DFT results

- La2AlNiO6 (P4/mmm, No. 123), +1% (001) biaxial strain, out-of-plane dimension fixed: r²SCAN (remark: doubtful) D(E) averaged from about 0.2 eV below to about 0.2 eV above EF 0.122 states/eV per atom, spin polarization near the Fermi level -3.30 %, maximum local spin moment 0.611 Bohr magnetons
- NbPtSe2Te2 (P2/m, No. 10): GGA-PBE D(E) averaged from about 0.2 eV below to about 0.2 eV above EF 0.618 states/eV per atom